{"formula": "C10H9Mo2N3O8", "sg": "P-1", "xc": "r2SCAN+rVV10", "elastic constant (C45) [GPa]": -9.8, "elastic constant (C46) [GPa]": 1.8, "elastic constant (C56) [GPa]": -0.1}
{"formula": "CaLa5Se8", "sg": "I-4", "xc": "r2SCAN+rVV10", "elastic constant (C16) [GPa]": 2.1}
{"formula": "Mn7O12", "sg": "Im-3", "xc": "r2SCAN+U", "elastic constant (C11) [GPa]": 324, "elastic constant (C12) [GPa]": 148, "elastic constant (C44) [GPa]": 91.3}
{"formula": "YBi3V4O16", "sg": "C222", "xc": "r²SCAN", "elastic constant (C44) [GPa]": 84.9, "elastic constant (C55) [GPa]": 40.2, "elastic constant (C66) [GPa]": 40.3}
{"formula": "Ir2TiAl", "sg": "I4/mmm", "xc": "r²SCAN", "elastic constant (C11) [GPa]": 396, "elastic constant (C12) [GPa]": 194, "elastic constant (C13) [GPa]": 170, "elastic constant (C33) [GPa]": 404, "elastic constant (C44) [GPa]": 130, "elastic constant (C66) [GPa]": 197}
{"formula": "ZnTa2O6", "sg": "Pbcn", "xc": "r²SCAN", "elastic constant (C44) [GPa]": 74.4, "elastic constant (C55) [GPa]": 100, "elastic constant (C66) [GPa]": 52.1}
{"formula": "In2(BF4)F", "sg": "Cm", "xc": "r2SCAN+rVV10", "elastic constant (C11) [GPa]": 93.7, "elastic constant (C12) [GPa]": 12.3, "elastic constant (C13) [GPa]": 0.1, "elastic constant (C22) [GPa]": 41.2, "elastic constant (C23) [GPa]": 24.7, "elastic constant (C33) [GPa]": 57.9}
{"formula": "Cd3O2Cl2", "sg": "P2_1/c", "xc": "r²SCAN", "elastic constant (C44) [GPa]": 26.2, "elastic constant (C55) [GPa]": 16.8, "elastic constant (C66) [GPa]": 25.7, "elastic constant (C15) [GPa]": 1.6, "elastic constant (C25) [GPa]": -3.8, "elastic constant (C35) [GPa]": 2.7}
{"formula": "SrZr(AsO4)2", "sg": "C2/m", "xc": "r²SCAN", "elastic constant (C46) [GPa]": -13.9}
{"formula": "CaAu2Al", "sg": "Pnma", "xc": "r²SCAN", "elastic constant (C44) [GPa]": 29.1, "elastic constant (C55) [GPa]": 35.3, "elastic constant (C66) [GPa]": 34.1}
{"formula": "C14H18", "sg": "P2_1/c", "xc": "r2SCAN+rVV10", "elastic constant (C44) [GPa]": 7.9, "elastic constant (C55) [GPa]": 9.2, "elastic constant (C66) [GPa]": 11.6, "elastic constant (C15) [GPa]": 0.3, "elastic constant (C25) [GPa]": 5.2, "elastic constant (C35) [GPa]": -4.6}
{"formula": "BaSm2ZnO5", "sg": "Pnma", "xc": "r²SCAN", "elastic constant (C11) [GPa]": 231, "elastic constant (C12) [GPa]": 75.3, "elastic constant (C13) [GPa]": 92.5, "elastic constant (C22) [GPa]": 275, "elastic constant (C23) [GPa]": 73.5, "elastic constant (C33) [GPa]": 205}
{"formula": "KDy(SO4)2·H2O", "sg": "P21/c", "xc": "r²SCAN", "elastic constant (C11) [GPa]": 84.6, "elastic constant (C12) [GPa]": 33.4, "elastic constant (C13) [GPa]": 33.1, "elastic constant (C22) [GPa]": 39.9, "elastic constant (C23) [GPa]": 32.1, "elastic constant (C33) [GPa]": 91.2}
{"formula": "RuIrPdPt", "sg": "P4mm", "xc": "r²SCAN", "elastic constant (C11) [GPa]": 536, "elastic constant (C12) [GPa]": 133, "elastic constant (C13) [GPa]": 195, "elastic constant (C33) [GPa]": 403, "elastic constant (C44) [GPa]": 133, "elastic constant (C66) [GPa]": 119}
{"formula": "Ca2Pt2GaGe3", "sg": "Cm", "xc": "r²SCAN", "elastic constant (C11) [GPa]": 87.0, "elastic constant (C12) [GPa]": 62.7, "elastic constant (C13) [GPa]": 17.8, "elastic constant (C22) [GPa]": 172, "elastic constant (C23) [GPa]": 103, "elastic constant (C33) [GPa]": 118}
{"formula": "Rh3B", "sg": "Cmcm", "xc": "r²SCAN", "elastic constant (C11) [GPa]": 409, "elastic constant (C12) [GPa]": 185, "elastic constant (C13) [GPa]": 172, "elastic constant (C22) [GPa]": 374, "elastic constant (C23) [GPa]": 203, "elastic constant (C33) [GPa]": 343}